Cs4PtO4(010) surface (#12), 13.2-Å-thick slab by SG4 => density of states within about 0.2 eV of the Fermi level 1.304 states/eV per atom
NbW, thin film exposing the (111) face, ≈7 Å thick, Nb → Mo substitution at the outermost Nb sites by HLE17 => density of states within about 0.2 eV of the Fermi level 1.012 states/eV per atom
Mg3PtAu2(110) surface (#123), 9.0-Å-thick slab by HSE06 (remark: doubtful) => density of states within about 0.2 eV of the Fermi level 0.353 states/eV per atom
Mg3La3PdIn2, thin film exposing the (10-10) face, approximately 13 Å thick, indexed in the ordered unit cell, with Sn on the outermost In sites by MGGAC => density of states within about 0.2 eV of the Fermi level 0.829 states/eV per atom
BaZnAlSi2(100) surface (#119), 4.4-Å-thick slab by LDA => density of states within about 0.2 eV of the Fermi level 0.714 states/eV per atom
TaRh2Al(110) surface (#123), 4.1-Å-thick slab by HSE06 => density of states within about 0.2 eV of the Fermi level 0.527 states/eV per atom
Ta5Nb6Pd(001) surface (#71), 13.7-Å-thick slab by r2SCAN => density of states within about 0.2 eV of the Fermi level 1.030 states/eV per atom
Zr3Ta2C5, thin film exposing the (100) face, t_film ≈ 14 Å, surface ∥ parent {211}_cubic by HSE06 => density of states within about 0.2 eV of the Fermi level 0.290 states/eV per atom
ScCu2Al (Fm-3m), (110) surface, 6.5 Å film by rVV10 => density of states within about 0.2 eV of the Fermi level 0.617 states/eV per atom
LaMnSi (P4/nmm), (100) surface, 6.0 Å film by PBEsol => density of states within about 0.2 eV of the Fermi level 0.968 states/eV per atom, spin polarisation near the Fermi level 3.43 %, largest spin moment on one atom 1.796 μB
PdAu2Sn6, thin film exposing the (100) face, approximately 10 Å thick, indexed in the ordered unit cell, with Pb on the outermost Sn sites by TASK (remark: doubtful) => density of states within about 0.2 eV of the Fermi level 0.431 states/eV per atom
NbMoO4(100) surface (#119), 6.0-Å-thick slab by HSE06 => density of states within about 0.2 eV of the Fermi level 0.216 states/eV per atom
ScHfZn2 (P4/mmm), (110) surface, 4.6 Å film by HSE06 => density of states within about 0.2 eV of the Fermi level 0.927 states/eV per atom
CaAg2Ga2(100) surface (#129), 6.4-Å-thick slab by GAM (remark: doubtful) => density of states within about 0.2 eV of the Fermi level 0.500 states/eV per atom
ScS (#194) by PBEsol => density of states within about 0.2 eV of the Fermi level 0.600 states/eV per atom, mean Fermi velocity 4.029 10⁵ m/s
Y5SbBi4(100) surface (#71), 8.8-Å-thick slab by SG4 => density of states within about 0.2 eV of the Fermi level 0.258 states/eV per atom
Sc3Ru2Ir, thin film exposing the (10-10) face, ~8 Å thick ({211} of the parent cubic lattice), outermost Ir replaced by Co by r2SCAN => density of states within about 0.2 eV of the Fermi level 0.527 states/eV per atom, spin polarisation near the Fermi level -5.72 %, largest spin moment on one atom 1.693 μB
Zr2Ti3Ge4(010) surface (#14), 10.3-Å-thick slab by LDA => density of states within about 0.2 eV of the Fermi level 0.817 states/eV per atom
HfZrCoSi2(100) surface (#119), 3.8-Å-thick slab by MS0 => density of states within about 0.2 eV of the Fermi level 0.408 states/eV per atom, spin polarisation near the Fermi level 6.18 %, largest spin moment on one atom 1.191 μB
L10 VPt(110) surface, 13.2-Å-thick slab by LDA (VWN) => density of states within about 0.2 eV of the Fermi level 1.016 states/eV per atom
SbSe (#12), two-dimensional structure, 2-layer stack by r2SCAN+D3(BJ) => density of states within about 0.2 eV of the Fermi level 0.036 states/eV per atom
Ta4AlGe(100) surface (#97), 6.2-Å-thick slab by r2SCAN => density of states within about 0.2 eV of the Fermi level 1.044 states/eV per atom
Mg4PtPdGe2(11-20) surface (#187), 8.8-Å-thick slab by MS-B86bl => density of states within about 0.2 eV of the Fermi level 0.214 states/eV per atom
CeCu2Si2(100) surface (#139), 6.0-Å-thick slab by LDA => density of states within about 0.2 eV of the Fermi level 2.762 states/eV per atom